DFT results

* bare Si<sub>0.5</sub>Ge<sub>0.5</sub>(100) in the p(2×2) buckled-dimer reconstruction, etch step CH3Cl(g) → CH3 (on 1 Ge) + Cl (on 1 Si) (CH3Cl breaking its C-Cl bond), 1.22 nm² cell: transition-state theory on RPBE//r2SCAN+rVV10 (remark: not checked against measurements; one random arrangement of the alloy) log10 of the forward rate per vacant site (s⁻¹) from the gas at a reactant partial pressure of 1 Torr and 600 °C 0.4
* hydrogen-passivated Si(100)-2×1 surface with one H bonded to each dimer Si atom, reaction Si-H* + Y(MeCp)3 → Si-Y(MeCp)2* + MeCpH (ligand exchange on a hydrogen-ended surface), 1.18 nm² cell: rev-vdW-DF2//r2SCAN+rVV10 (remark: not checked against measurements) forward barrier from the adsorbed state 0.97 eV, transition-state energy relative to the separated reactants 0.33 eV, reverse barrier height measured from the adsorbed product state 0.01 eV, overall barrier height including desorption, max(E<sub>j</sub> − E<sub>i</sub>) over all states i and later states j 1.37 eV
* β-Si<sub>3</sub>N<sub>4</sub>(0001) with 6.0 NH<sub>2</sub>/nm² and 6.0 NH/nm², band of the N-H stretch of hydrogen-bonded NH bonded to two Si (one mode per cell) at the reacting site after the step Ru(chd)(CO)3 → Ru(chd)(CO)2* + CO (chd = 1,3-cyclohexadiene), 1.5 nm² cell: PBEsol (remark: such values missed their lab check in r2SCAN+rVV10; the product may have lower forms) band position (harmonic approximation) 3343 cm^-1
* freestanding GeO<sub>2</sub> thin film with (110) surfaces and 8 cation layers derived from the orthorhombic α-PbO<sub>2</sub>-type structure (Pbcn), indexed on a 4.3 × 5.3 × 4.8 Å cell, bare: one-shot HSE06 on r2SCAN+rVV10 orbitals and geometries (remark: not checked against measurements) surface formation energy (mean of both faces) 1.30 J/m^2, excess energy over the rutile-type (P42/mnm) bulk crystal 280.2 meV per cation, energy of the parent bulk crystal relative to bulk rutile (P42/mnm) 115 meV per cation
* monoclinic HfO2 (P21/c), Si on Hf's site next to interstitial Cu, charge +2, spin 1/2, about C1 symmetry, nucleus: Si with 5 O at 1.65 to 1.84 Å and 1 Cu at 2.52 Å, part of the defect, 2.52 Å from the atom with the most spin: PBEsol on HSE06 geometries spin density integrated over the atom's Voronoi cell -0.004 electrons
* reaction Ru(C6H6)(chd)* → Ru(C6H6)* + chd* on Ru(0001) precovered with 7.5 CO per nm², 1.59 nm² cell, chd: 1,3-cyclohexadiene: RPBE//rev-vdW-DF2 (remark: the barrier may be too high, as the path starts above the reactants' lowest state; the path may rise further; only an estimate, as no saddle converged; the reactant is unbound in this method, so this means little) E<sub>a</sub> from the adsorbed reactant 2.78 eV
* interstitially incorporated Nb in amorphous Hf<sub>41</sub>Si<sub>11</sub>N<sub>48</sub>, relaxed from the largest voids, mean over sites: PBEsol on r2SCAN geometries (remark: not checked against measurements; a learned potential made the glass) E<sub>sol</sub> (ref. bulk Nb) 0.29 eV
* the gas-phase protolysis Rh(CH2CHCHCH2)Cp + CH3CH2OH → Rh(CH2CHCHCH2)(CH3CH2O) + CpH: transition-state theory with Eckart tunneling on ωB97M-V//ωB97X-D3(BJ) (remark: this method missed its lab check on rates) log10 of the fraction of collisions leading to reaction at 100 °C (high-pressure limit) -24.9, log10 of the fraction of collisions leading to reaction at 200 °C (high-pressure limit) -20.7, log10 of the fraction of collisions leading to reaction at 300 °C (high-pressure limit) -18.0, log10 of the fraction of collisions leading to reaction at 400 °C (high-pressure limit) -16.1
* gallium arsenide (F-43m), Sn substituting for Ga at the As core of a 30° Shockley partial, Burgers vector 1/6⟨112⟩, line along ⟨110⟩, glide plane (111), core structure: glide set, with its core atoms paired along the line, one defect per 16.0 Å of line: r2SCAN (remark: this method missed its lab check in Si; the core shifts or is rebuilt, so it depends on the defects' spacing; includes the potential of a charged line, which depends on the cell) defect–dislocation binding energy at E<sub>F</sub> = E<sub>V</sub> + 0.1 eV, positive for attraction -0.01 eV, defect–dislocation binding energy at E<sub>F</sub> = E<sub>V</sub> + 0.65 eV, positive for attraction 0.49 eV
* tetragonal SrTiO3 (I4/mcm), vanadium (V, which isn't a vacancy) on Ti's site, charge 0, spin 1/2, about C1 symmetry, nucleus: O with 1 V at 1.75 Å, 1 Ti at 2.19 Å and 2 Sr at 2.70 to 2.73 Å, 1.75 Å from the atom with the most spin: HSE06 (remark: some of the distortion may be the host's own) ¹⁷O Fermi contact term 7.16 MHz, uniaxial hyperfine constant b of the oxygen-17 nucleus (A∥ = a + 2b) -1.87 MHz, ¹⁷O NQCC -0.72 MHz, quadrupolar asymmetry parameter η<sub>Q</sub> 0.08, spin density integrated over the atom's Voronoi cell -0.048 electrons, spin-up minus spin-down s occupation in the atom's PAW sphere -0.001 electrons
* short-circuited W(110)/wurtzite Al<sub>0.67</sub>Sc<sub>0.33</sub>N(0001)/W(110) capacitor, 8 cation planes thick, ordered alloy with zigzag chains of the rarer cation, bcc W strained to fit the film, abrupt single-domain model, with 1/3 N added for each outermost cation at its top interface, at the top electrode: TASK on r2SCAN+rVV10 geometries (remark: the same calculation in r2SCAN+rVV10 missed its lab check; includes any change in the interface's bonding) n-type Schottky barrier for P away from the electrode relative to P toward it -0.34 eV
* amorphous multicomponent oxide with In, Ga and Zn cations in a mole ratio of 2:1:1, Ga atom (bonded to 4 O; to 5 O without the defect; 2.67 Å from the defect) at interstitial H (charge -1; as a hydroxyl; nearest metals Ga at 2.4 Å, In at 2.5 Å, Ga at 2.7 Å, Zn at 2.7 Å and In at 2.7 Å): HSE06 on r2SCAN geometries (remark: such values missed their lab check; a learned potential made the glass; metals trap two of the electrons, and in HSE06 such forms are almost never as stable as charge +1; includes a lasting rearrangement of the glass) NQCC C_Q for Ga-71 10.5 MHz
* HfZrO4 (Pc), F on O's site next to Ga on Hf's site, polar orthorhombic phase, Hf and Zr in alternate (001) planes, charge -1, spin 1/2, on the O site with 2 Hf and 1 Zr at a mean 2.11 Å, about C1 symmetry, nucleus: Zr with 7 O at 2.01 to 2.30 Å, 3.45 Å from the atom with the most spin: DD-PBE0 on HSE06 geometries (remark: this charge is never the stable one) spin density integrated over the atom's Voronoi cell 0.010 electrons
* Rh3 adsorbed on NH<sub>2</sub>-terminated α-cristobalite SiO<sub>2</sub>(101) with 4.9 groups per nm²: r2SCAN+rVV10 (remark: the surface is metastable, as it has a lower form; this method missed its lab check; reactions weren't searched for, so a lower one may exist) relative energy of the surface-bond-cleaving geometry versus the lowest-lying intact geometry -0.55 eV
* gas-phase ion-pair formation e⁻ + NbCl4(SMe) → NbCl4⁻ + SMe⁺ (rearranged) + e⁻: r2SCAN-D4//ωB97X-D3(BJ) (remark: not checked against measurements) thermochemical threshold at 0 K 7.77 eV
* 4H-SiC/SiO<sub>2</sub> heterostructure formed on the polar faces, C atom (bonded to 2 H at 1.08 to 1.10 Å and 2 Si at 1.95 to 1.98 Å; bonded to the added H; 0.7 Å into the amorphous SiO2 from the interface at the Si face (0001) of 4H-SiC) at interstitial H (charge +1; 1.1 Å into the amorphous SiO2 from the interface at the Si face (0001) of 4H-SiC) in a stack: PBEsol ΔSCF on HSE06 geometries (remark: atoms' shifts narrowly missed their lab check; one small model of the interface) ΔE<sub>B</sub>(C 1s) relative to the same atom in the defect-free system 0.44 eV, C 1s binding-energy shift excluding final-state screening, vs. the same atom with no defect -0.05 eV, C 1s chemical shift due to final-state effects, relative to the same atom in the defect-free system 0.49 eV
* PF<sub>2</sub>* on Al-terminated NiAl(100): rev-vdW-DF2 (remark: an adsorbate has partly split) net charge of the adsorbed species by Bader analysis -2.13 e, work-function difference between the surface with and without the adsorbate, one adsorbate per 1.0 nm² 0.34 eV, highest harmonic vibrational frequency of the adsorbate 460 cm^-1
* an O vacancy with added H and F near the interface of orthorhombic Hf0.5Zr0.5O2(100) on amorphous SiO2, 0.7 Å into the orthorhombic Hf0.5Zr0.5O2 from interface 1: HISS (remark: one site in one model; a metastable level in HSE06; the same calculation in HSE06 missed its lab check) position of the +2/+1 level above the valence-band top of orthorhombic Hf<sub>0.5</sub>Zr<sub>0.5</sub>O<sub>2</sub> 6.00 eV, position of the -1/-2 level above the valence-band top of orthorhombic Hf<sub>0.5</sub>Zr<sub>0.5</sub>O<sub>2</sub> 6.00 eV
* the aqueous cleavage of the Si-H bond of Si-H at a corner of a ten-atom cage cut from silicon and capped with H, as on a (111) face (a cluster model of silicon) by OH⁻ with N(CH3)4⁺, 3 further explicit waters, etchant at 1 mol/L, its parts already together, associative path: LC-ωPBE-D3(BJ)/SMD//B3LYP-D4 (remark: this method missed its lab check; in ωB97M-V/SMD it lies below a neighboring minimum, so is no barrier from that side) ΔG(separated reactants → H-transfer TS3) at 25 °C 55.8 kJ/mol
* strontium-doped Hf<sub>0.5</sub>Zr<sub>0.5</sub>O<sub>2</sub>, antipolar orthorhombic phase (Pbca), 3.12% of cation sites doped, 1.56% of oxygen sites vacant as compensation, clamped to the polar phase's (111) plane at -1% biaxial strain, in its own lowest orientation, one quasi-random Zr16Hf15SrO63 cell: r2SCAN+rVV10 effective CN of O 3.4, mean O bond length 2.133 Å
* N_ad on the Si-terminated tetragonal WSi<sub>2</sub>(112) slab already carrying Si adatoms at an areal density of 14.5 nm⁻², 1.24 nm² cell: r2SCAN+rVV10//rev-vdW-DF2 (remark: the same calculation in rev-vdW-DF2 missed its lab check on clean surfaces; the search may have missed a lower arrangement of the layer) formation energy w.r.t. NH<sub>3</sub>(g) + H<sub>2</sub>(g) -0.96 eV, adsorption energy difference from the bare surface (positive if weaker) -0.92 eV
* amorphous In-Ga-Zn oxide (In:Ga:Zn = 2:3:1), O atom (of a hydroxyl; neighbours Ga at 2.00 Å (which has 4 O), In at 2.28 Å (5 O), Zn at 2.37 Å (5 O); H at 0.974 Å; 0.97 Å from the defect) at interstitial H (charge +1; as a hydroxyl; nearest metals Ga at 2.4 Å, Zn at 2.8 Å, In at 2.8 Å, In at 3.4 Å and In at 3.5 Å), 1 eV broadening, energy scale calibrated to ZnO's measured peak: LAK with a full core hole on r2SCAN geometries (remark: not checked against measurements; a learned potential made the glass) height of the only peak in the O K-edge absorption cross-section 1.55 Mb
* gas-phase dissociation Pt(CO)3(SMe2) → Pt(CO)3 + Me2S: r2SCAN-D4//ωB97X-D3(BJ) (remark: not checked against measurements) bond dissociation energy (BDE) at 0 K 0.59 eV
* 1L-WSe<sub>2</sub>, one impact of a neutral 25 eV Ar atom, incident along the normal, on a line that passes 0.51 Å from Se at the top and 1.48 Å from W 1.7 Å below the top, slab at 0 K, depths below the host's highest atom, negative above it: r2SCAN molecular dynamics (remark: one trajectory, not a mean) instantaneous depth of the bombarding particle 42.4 fs into the trajectory -1.35 Å, instantaneous depth of the bombarding particle 54.7 fs into the trajectory -1.72 Å, instantaneous depth of the bombarding particle 66.8 fs into the trajectory -2.23 Å, instantaneous depth of the bombarding particle 78.3 fs into the trajectory -2.78 Å, instantaneous depth of the bombarding particle 89.5 fs into the trajectory -3.34 Å, instantaneous depth of the bombarding particle 100.7 fs into the trajectory -3.90 Å